Calculated properties

| compound | space group | case | functional | remark | Seebeck coefficient at 600 K (doping 1e+18 per cm³) [μV/K] | Seebeck coefficient at 600 K (doping 1e+19 per cm³) [μV/K] | Seebeck coefficient at 600 K (doping 1e+20 per cm³) [μV/K] | Seebeck coefficient at 600 K (doping 1e+21 per cm³) [μV/K] |
|---|---|---|---|---|---|---|---|---|
| monoclinic Cu2CdSnTe3Se | Cm, monoclinic | hole-type charge carriers | r²SCAN + SOC | The undoped crystal's own electrons and holes change the coefficient by 10 μV/K or more up to 10¹⁹ per cm³ at 300 K, up to 10²⁰ at 600 K and up to 10²⁰ at 900 K, and the second set's often at heavier doping and lower temperature too. Those values, of which some even have their sign reversed, hang on the gap, and on giving electrons and holes the same relaxation time. r2SCAN usually makes a gap too narrow. HSE06 gives these bands a gap of 0.51 eV | -49 | 13 | 166 | 80 |